gaseous c-C5F8⁻, doublet, anion of: octafluorocyclopentene / ωB97X-D3(BJ) / lowest Hirshfeld spin population on one C atom: 0.01 / highest Hirshfeld spin population on one C atom: 0.36
ferroelectric LiTaO3, P_i defect, Δμ_i = 0 for all elements, relative to the elemental phases / r²SCAN with HSE06 band edges (remark: a lower state may be missing; an unsure finite-size correction; not checked against measurements) / formation energy with Fermi level in mid gap: -1.00 eV / most stable charge with Fermi level in mid gap: 5 e
gas-phase EI fragmentation IrI3 + e⁻ → [IrI2]⁺ + I + 2e⁻ / ωB97M-V//ωB97X-D3(BJ) (remark: not checked against measurements; includes a large, rough spin-orbit shift; a ground state's spin is unsure) / thermochemical threshold energy at 0 K: 10.34 eV
loss of a neutral Cu atom on electron ionization of gaseous Cu(PH3) to leave PH3⁺ and 2 free electrons / B2GP-PLYP-D3(BJ)//ωB97X-D3(BJ) (remark: not checked against measurements) / thermochemical threshold energy at 0 K: 10.18 eV
MeSH adsorbed on Ru(0001), with a quarter layer of O in hcp hollows (2×2), coverage 0.99 per nm², intact / vdW-DF2 / shortest bond from adsorbate S to surface Ru: 2.54 Å
bare C54-TiSi2(001), reaction Ru(tmm)(CO)3 → Ru(tmm)(CO)2* + CO* (Ru(tmm)(CO)3 = tricarbonyl(trimethylenemethane)ruthenium) at a full inhibitor layer of acetylacetone (enol) (bound by Hacac → C5H7O2* + H*; 2.6 per nm²), 1.57 nm² cell / optB88-vdW//r²SCAN+rVV10 (remark: not checked against measurements; other bonds change too; the inhibitors move aside, over an unknown barrier; the slab has a lower form) / reaction energy (from the separated reactants to the adsorbed products): 1.53 eV
amorphous InGaZnO4 (cooled at 270 K/ps), hydroxyl's O at interstitial H (charge +1) / HSE06 ΔSCF on r²SCAN geometries (remark: a learned potential made the glass; without the cell's charged background, about 0.2 eV higher per unit of positive charge; some sites include a lasting rearrangement of the glass) / core-level O 1s binding-energy shift (relative to its element's mean in the defect-free film, mean over 32 sites): 1.60 eV / core-level O 1s binding-energy shift (relative to its element's mean in the defect-free film, lowest of 32 sites): 0.33 eV / core-level O 1s binding-energy shift (relative to its element's mean in the defect-free film, highest of 32 sites): 2.53 eV / core-level O 1s binding-energy shift (relative to its element's mean in the defect-free film, mean over the 6 sites where it's bonded to 2 In and 1 Zn): 1.46 eV / core-level O 1s binding-energy shift (relative to its element's mean in the defect-free film, mean over the 4 sites where it's bonded to 1 In and 1 Ga): 1.77 eV / core-level O 1s binding-energy shift (relative to its element's mean in the defect-free film, mean over the 6 sites where it's bonded to 1 In, 1 Ga and 1 Zn): 1.79 eV
diamond (C), Co_i diffusion, path: the lowest for long-range travel, charge 0 / HSE (remark: a rival form or path lies close; the same calculation in r2SCAN missed its lab check) / lowest principal value of the saddle's elastic dipole less the ground state's orientation average (positive if it expands the crystal): -26.1 eV / middle principal value of the saddle's elastic dipole less the ground state's orientation average (positive if it expands the crystal): -3.6 eV / highest principal value of the saddle's elastic dipole less the ground state's orientation average (positive if it expands the crystal): 23.5 eV
amorphous HfO2 with a surface OH density of 6.7 nm⁻², C atom (bonded to 2 H and 2 C; 0.3 Å above the adsorbate-free surface's top heavy atom) of intact adsorbed BuSH, 0.84 nm⁻² coverage / r²SCAN+rVV10 (remark: one small patch, and a learned potential made the glass) / bond length C-H: 1.10 Å / bond length C-C: 1.52 Å
MoSi2 (space group I4/mmm), Ru_Si defect / r²SCAN / relaxation volume (225-site supercell): 5.2 Å³ / distance from the defect atom to the nearest Mo atom: 2.48 Å / displacement of the Ru defect atom from the center of its site: 0.22 Å / Bader charge of the Ru defect atom: -0.50 e
a stack of monoclinic HfO2(010) between W(110) electrodes, interface 2 / LAK (remark: one small model of the interface; the same calculation in HSE06 failed its lab check) / electron barrier from the Fermi level to the oxide's CBM: 1.60 eV
amorphous SiO2 with 4.1 OH per nm², tricarbonyl(2,3-dimethylbutadiene)ruthenium adsorbed on a full inhibitor layer of acetic acid (bound by AcOH + OH* → C2H3O2* + H2O; 3.4 per nm²), 1.45 nm² cell, gas at 10 Pa / transition-state theory on optB88-vdW//r²SCAN+rVV10 (remark: not checked against measurements; one patch of a glass that a learned potential made; the slab has a lower form; with estimated vibrations) / log10 of the equilibrium fractional coverage by the intact molecule, ignoring reactions (250 °C): -6.1
a free-standing (001) film of 6 cation layers cut from polar orthorhombic (Pca21) ZrO2, polar axis c, with 2 × (O replaced by NH) on each face per 27 Å² cell, faces named by its polarization as cut / r²SCAN+rVV10 (remark: not checked against measurements; the film left that phase as it relaxed, and what it became depends on the search; sensitive to the arrangement of H) / vacuum level at the polarization's positive face minus that at its negative face: 0.00 eV
HgIn (space group R-3m), r²SCAN geometry / r²SCAN / product ρλ of resistivity and mean free path (constant mean free path, along a): 8.87 ×10⁻¹⁶ Ω m² / product ρλ of resistivity and mean free path (constant mean free path, along c): 7.51 ×10⁻¹⁶ Ω m² / product ρλ of resistivity and mean free path (constant mean free path, from the conductivity's mean over directions): 8.37 ×10⁻¹⁶ Ω m²
H2O2-induced oxidation in water of the Si–Ge linkage in a SiH(GeH3)(SiH3)–GeH3 cluster representing SiGe, microsolvated by 3 additional H2O, c(etchant) = 1 mol/L, oxidation in multiple steps / PBE0-D3(BJ)/SMD//B3LYP-D4 (remark: this method missed its lab check; in ωB97M-V/SMD it lies below a neighboring minimum, so is no barrier from that side) / Gibbs energy of the first transition state relative to the separated reactants (Si-O forms and 2 H transfers, 25 °C): 100.1 kJ/mol
AP-stacked bilayer SnSe2 along the sliding path from AbC AcB to AbC BaC, ε_biaxial = +4%, registry given bottom first, anions in caps / LDA (remark: not checked against measurements) / energy of a shear domain wall (Frenkel-Kontorova model): 0.929 eV/nm / energy of a tensile domain wall (Frenkel-Kontorova model): 1.467 eV/nm / width of a tensile domain wall (Frenkel-Kontorova model): 3.31 nm
Al(111) with a terrace F density of 0.9 per nm², etch step *AlF + *F → AlF2(g) (the Al is an adatom, and takes F from the terrace), A = 1.10 nm² per surface cell / transition-state theory on r²SCAN+rVV10 (remark: not checked against measurements; the products lie above the transition state; the saddle may be that of another motion) / log10 of the rate constant of crossing the barrier in s⁻¹ (from the start of the path, 25 °C): 11.6 / log10 of the rate constant of crossing the barrier in s⁻¹ (from the start of the path, 250 °C): 11.9 / log10 of the rate constant of crossing the barrier in s⁻¹ (from the start of the path, 600 °C): 12.1
orthorhombic HfO2(100) on amorphous Al2O3, Al atom (bonded to 5 O at 1.76 to 1.95 Å; 5.0 Å into the amorphous Al2O3 from the interface) in a stack / HSE06 ΔSCF (remark: atoms' shifts narrowly missed their lab check; one small model of the interface; the frozen core made Al's shifts 12% off in test molecules) / core-level Al 2p binding-energy shift (relative to the mean line inside the amorphous Al2O3): -0.07 eV
a Ga vacancy near the interface of amorphous SiO2 on amorphous InGaZnO4 (model 2), 2.4 Å into the amorphous InGaZnO4 from interface 1 / r²SCAN (remark: one site in one model; a metastable level in HSE06; the glass itself may hold the carrier; the defect moves or rebonds away from this site; includes a wider rearrangement of the stack; the same calculation in HSE06 missed its lab check) / transition level above valence band of amorphous InGaZnO4 (+1/0): 1.00 eV / transition level above valence band of amorphous InGaZnO4 (0/-1): 0.87 eV / transition level above valence band of amorphous InGaZnO4 (-1/-2): 1.09 eV / transition level above valence band of amorphous InGaZnO4 (-2/-3): 0.86 eV
gas-phase reaction Pb(NEtMe)4 → Pb(NHMe)(NEtMe)3 + C2H4 / ωB97M(2)//PBE0-D3(BJ) (remark: not checked against measurements) / activation enthalpy at 298 K (one step): 249.9 kJ/mol
CH3C* dissociation into CH3* and C* on the Si-terminated CoSi2(111) surface / harmonic transition-state theory on RPBE//rev-vdW-DF2 (remark: the surface itself rearranges) / log10 of the forward rate constant in s⁻¹ (200 °C): -11.3 / log10 of the forward rate constant in s⁻¹ (300 °C): -7.1 / log10 of the forward rate constant in s⁻¹ (400 °C): -4.2 / log10 of the backward rate constant in s⁻¹ (300 °C, per site at unit coverages): -0.8
CaF2 (space group Fm-3m), O on F's site next to interstitial H, in its lowest form at each charge / r²SCAN (remark: not checked against measurements) / transition level above valence band (+1/0): 0.93 eV / pressure coefficient of the transition level's height above the valence band (+1/0): -19 meV/GPa / pressure coefficient of the transition level's depth below the conduction band (+1/0): 87 meV/GPa
bare TiN(100), reaction [C5H7O2]* + Mo(C6H6)2 → [C5H7O2]Mo(C6H6)* + C6H6 at a full inhibitor layer of acetylacetone (enol) (bound by Hacac → C5H7O2* + ½ H2; 3.4 per nm²), 1.78 nm² cell / r²SCAN+rVV10 (remark: a spectator ligand has slipped on or left its metal; an unconfirmed saddle) / Bader charge of the reacting O atom at the transition state: -1.18 e / Bader charge of the reacting Mo atom at the transition state: 1.37 e
Br-loss channel forming CHFCl⁻ in DEA to gaseous CHFClBr / CCSD(T)//ωB97X-D3(BJ) (remark: not checked against measurements) / thermochemical threshold energy at 0 K: 1.58 eV